Computed values

gaseous Rh(OAc)2, name: bis(acetato)rhodium; ωB97M-V//ωB97X-D3(BJ); rhodium 4d content of the orbital containing the added electron in the relaxed negative ion: 80 %; rhodium 5s content of the orbital containing the added electron in the relaxed negative ion: 16 %; excess-electron orbital RMS radius (optimised anion): 1.3 angstrom
gas-phase dissociative ionization e⁻ + ZrCpCl → ZrCp + Cl⁺ + 2 e⁻; CCSD(T)//ωB97X-D3(BJ) (remark: not checked against measurements; a ground state's spin is unsure); minimum energy thermochemically required for the reaction at 0 K: 18.57 eV
a-InGaZnO4 (cooling rate 270 K/ps), O atom (bonded to 1 In, 1 Ga and 2 Zn; 3.71 Å from the defect) at interstitial H (charge -1; as a hydroxyl; nearest metals Ga at 2.3 Å, Ga at 2.6 Å, In at 2.9 Å, Ga at 2.9 Å and Zn at 3.0 Å); HSE06 on r2SCAN geometries (remark: such values missed their lab check; a learned potential made the glass; metals trap two of the electrons, and in HSE06 such forms are almost never as stable as charge +1; includes a lasting rearrangement of the glass); electric quadrupole coupling constant C_Q of the O-17 nucleus: 3.44 MHz
one HF molecule on free-standing graphene with a 10-atom vacancy cluster (two fused rings) edged by 8 C-H groups (one H per rim carbon); RPBE-D3(0) on r2SCAN+rVV10 geometries (remark: r2SCAN+rVV10 missed its lab check on the few such cases measured); physisorption binding energy E_b (negative for a bound state): -0.337 eV
amorphous Ga-Zn-O with Ga:Zn = 1:5, O atom (neighbours Zn at 1.94 Å (which has 3 O), Zn at 2.01 Å (5 O), Zn at 2.01 Å (4 O), Zn at 2.06 Å (4 O); 2.79 Å from the defect) at an O vacancy (charge +1; the missing O was bonded to 4 Zn; nearest metals Zn at 1.8 Å, Zn at 1.9 Å, Zn at 2.4 Å, Zn at 3.0 Å and Zn at 3.1 Å); LAK on r2SCAN geometries (remark: not checked against measurements; a learned potential made the glass; this form is never the stable one in HSE06); ¹⁷O isotropic hyperfine coupling constant: -40.0 MHz; smallest-magnitude principal value of the ¹⁷O hyperfine tensor: -31.3 MHz; ¹⁷O HFC tensor principal value of intermediate magnitude: -31.4 MHz; principal ¹⁷O hyperfine coupling constant of largest magnitude: -57.3 MHz
HBr* → Br* + H* on Si-terminated TiSi2(111) in the C54 structure; rev-vdW-DF2 (remark: the saddle is mainly another motion than the bond's breaking); Br–H distance in the transition state, breaking bond: 1.53 angstrom; abs(ν_imag) at the TS, rigid slab: 21 1/cm; net atomic Bader charges summed over the adsorbate in the transition state: -0.18 e; ZPE correction to the forward barrier: -0.03 eV
Sc3MgRu2 in P4/mmm, (001) top surface, current in that plane and perpendicular to [100], single crystal with fully diffuse surfaces; r2SCAN + a Boltzmann size-effect model (remark: not checked against measurements; its bulk resistivity comes from a calculation that missed its lab check); resistivity of a 5 nm wide square wire at 295 K: 28.2 uOhm cm; resistivity of a 10 nm wide square wire at 295 K: 20.5 uOhm cm; resistivity of a 20 nm wide square wire at 295 K: 16.5 uOhm cm
Si27C18O45H54 supercell representing low-k OSG (SiCOH) with 2 terminal methyls per 3 Si, one Ne atom, lowest-energy interstitial site of one cell, centre 3.18 Å from the nearest pristine host atom, shortest contact with the host Ne···H 3.13 Å; r2SCAN+rVV10 (remark: not checked against measurements; the glass is a bond-switching model); insertion energy (from the gas phase, negative when bound): -0.14 eV; zero-point vibrational energy (ZPVE) correction to the solution energy: 0.01 eV
clean copper (111) surface, reaction SiH3(nBu) → SiH2(nBu)* + H* (SiH3(nBu) = butylsilane), cell footprint 0.88 nm², gas pressure set to 10 Pa; transition-state theory on r2SCAN+rVV10 (remark: this method missed its lab check on sticking probabilities; no saddle was found); log10 of the reactive sticking probability at 250 °C: 0.0
bare W(110), reaction CF3COOH → C2OF3* + O* + H* (in which further bonds part too), 1.13 nm² cell, gas at 10 Pa; transition-state theory on r2SCAN+rVV10 (remark: this method missed its lab check on sticking probabilities; other bonds change too); lg(r_net / s⁻¹) per site, competing pathways excluded, T = 150 °C: 4.4; lg(r_net / s⁻¹) per site, competing pathways excluded, T = 250 °C: 4.3; lg(r_net / s⁻¹) per site, competing pathways excluded, T = 350 °C: 4.3; lg(r_net / s⁻¹) per site, competing pathways excluded, T = 450 °C: 4.3
BHCl2 adsorbed on Mo(111); r2SCAN+rVV10//rev-vdW-DF2 (remark: the same calculation in rev-vdW-DF2 missed its lab check); adsorption energy (negative values indicate binding): -2.79 eV; formation energy (gas-phase references: HCl, BH3, H2): -4.56 eV
gas-phase reaction CuCp(CO) → CuCp + CO; CCSD(T)//PBE0-D3(BJ); bond dissociation enthalpy (BDE) at 298 K: 204.0 kJ/mol
polar orthorhombic (Pca21) ZrO2 with Ta on 12.5% of the cation sites and compensating vacancies on 3.12% of the cation sites, stress-free, one quasi-random Zr27Ta4O64 cell, uniform polarization reversal through the tetragonal structure; r2SCAN+rVV10; volume per cation at the transition state: 33.79 Å3; calculated bandgap (at the transition state): 4.04 eV
reaction Rh(cod)(Cp)* → Rh(cyclo[CH2CH2CHCHCH2CHCHCH])(Cp)* + H* on Rh(111) precovered with 7.6 O per nm², 1.57 nm² cell, cod: 1,5-cyclooctadiene; r2SCAN+rVV10//rev-vdW-DF2 (remark: the same calculation in rev-vdW-DF2 missed its lab check on clean surfaces' barriers; the layer rearranges into a higher form than its reference, and a lower one may exist; the search may have missed a lower arrangement of the layer; the slab's lower magnetic state isn't used); energy barrier for the surface reaction from the adsorbed initial state: 0.77 eV; transition-state destabilization relative to the clean surface, both energies referenced to the gas (positive = less stable): 0.30 eV
wurtzite Al0.67Sc0.33N(0001) capacitor with Ti(0001) electrodes under short-circuit boundary conditions, 8 cation planes thick, ordered alloy with zigzag chains of the rarer cation, hcp Ti strained to fit the film, single domain, at the interface that the polarization points away from; r2SCAN+rVV10 (remark: not checked against measurements; an electrode reconstructed; an interface reacted); interlayer spacing between the last cation layer of the film and the first electrode layer: 2.44 angstrom; rumpling of the electrode's first atomic plane: 1.85 angstrom; net charge of the nearer electrode half by Bader partitioning, normalised to interface area: 20.48 e/nm²; mean Bader charge q_Bader of the film's outermost N: -1.81 e; maximum vertical offset Δz of the film's N from its outermost cations (positive toward the electrode): 3.19 angstrom
4H-SiC, substitutional tungsten impurity at the silicon site (W(Si)), k configuration on the Si sublattice, M(q = +2) = 0 μ_B, M(q = +1) = 1 μ_B; DD-r2SCAN; mass-weighted displacement ΔQ between charge states +2 and +1: 0.67 amu^½ Å; maximum atomic displacement between charge states +2 and +1: 0.05 angstrom